MgPdRhSc, (110) surface slab, approximately 11 Å thick, with Cd on the outermost Mg sites / HSE06 / density of states within about 0.2 eV of the Fermi level: 0.289 states/eV per atom